{"compound": "YMnSi", "space_group": "#62", "method": "HSE06 hybrid DFT", "density of states within about 0.4 eV of the Fermi level [states/eV per atom]": 0.508, "largest spin moment on one atom [μB]": 4.134}
{"compound": "Ti4Nb2CN5", "space_group": "C2/m", "method": "vdW-DF-C09", "density of states within about 0.4 eV of the Fermi level [states/eV per atom]": 0.408}
{"compound": "Pt₂S₂SeTe", "space_group": "#8", "system": "neutral selenium vacancy (site 1 of 2), 36-atom simulation cell", "method": "HSE06+D3(BJ)", "density of states within about 0.4 eV of the Fermi level [states/eV per atom]": 0.140}
{"compound": "La₂Au₄AgGe₃", "space_group": "#115", "system": "neutral gold vacancy (site 3 of 3), 30-atom simulation cell", "method": "MVS", "density of states within about 0.4 eV of the Fermi level [states/eV per atom]": 0.387}
{"compound": "CuAl2O4", "space_group": "I41/amd", "system": "Au substituting for Cu, 1 in 4", "method": "GGA-PBEsol", "density of states within about 0.4 eV of the Fermi level [states/eV per atom]": 0.506, "spin polarisation near the Fermi level [%]": -51.61, "net spin moment of the cell [μB]": 3.825, "largest spin moment on one atom [μB]": 0.644}
{"compound": "Hf₅Te₄", "space_group": "#87", "system": "selenium substitutional on tellurium, 1 of 12 replaced", "method": "r2SCAN meta-GGA", "density of states within about 0.4 eV of the Fermi level [states/eV per atom]": 0.547}
{"compound": "Ba₂ScHfO₆", "space_group": "#225", "system": "neutral barium vacancy, 30-atom simulation cell", "method": "r2SCAN meta-GGA", "density of states within about 0.4 eV of the Fermi level [states/eV per atom]": 0.865}
{"compound": "IrCoNi₄Al₆", "space_group": "#107", "system": "neutral cobalt antisite on the nickel site (site 1 of 4), 24-atom simulation cell", "method": "GGA-PBEsol", "density of states within about 0.4 eV of the Fermi level [states/eV per atom]": 0.500, "spin polarisation near the Fermi level [%]": 0.29, "net spin moment of the cell [μB]": 0.206, "largest spin moment on one atom [μB]": 0.106}
{"compound": "Ti6PtTe2", "space_group": "P-62m", "method": "HSE03", "density of states within about 0.4 eV of the Fermi level [states/eV per atom]": 0.542}
{"compound": "C15 LuRh₂", "space_group": "#227", "system": "neutral lutetium vacancy, 24-atom simulation cell", "method": "GGA-PBEsol", "density of states within about 0.4 eV of the Fermi level [states/eV per atom]": 0.802}
{"compound": "rock-salt ScN", "space_group": "Fm-3m", "method": "GGA-PBEsol", "density of states within about 0.4 eV of the Fermi level [states/eV per atom]": 0.042, "shear modulus (Hill average) [GPa]": 166.5, "Young's modulus (Hill average) [GPa]": 396.8, "elastic constant C11 [GPa]": 429.9, "elastic constant C12 [GPa]": 106.3, "elastic constant C44 [GPa]": 169.8}
{"compound": "ZrCo₃B₂", "space_group": "#166", "method": "r2SCAN+rVV10+SOC", "density of states within about 0.4 eV of the Fermi level [states/eV per atom]": 0.495}
{"compound": "HfZr₃CN₃", "space_group": "#99", "system": "tungsten substitutional on zirconium (next to 6 N), 1 of 12 replaced", "method": "OFR2", "density of states within about 0.4 eV of the Fermi level [states/eV per atom]": 0.302}
{"compound": "Ba₂Au₃Sn₄As", "space_group": "#115", "system": "neutral gold antisite on the tin site (site 1 of 3), 30-atom simulation cell", "method": "SG4", "density of states within about 0.4 eV of the Fermi level [states/eV per atom]": 0.447}
{"compound": "DyNi₂Ge₂", "space_group": "#139", "system": "silicon substitutional on germanium, with 25% silicon", "method": "HSE06 hybrid DFT", "density of states within about 0.4 eV of the Fermi level [states/eV per atom]": 0.435, "spin polarisation near the Fermi level [%]": -5.71, "net spin moment of the cell [μB]": 10.25, "largest spin moment on one atom [μB]": 5.064}
{"compound": "Hf6NO", "space_group": "P-31c", "method": "r2SCAN+SOC", "density of states within about 0.4 eV of the Fermi level [states/eV per atom]": 0.487}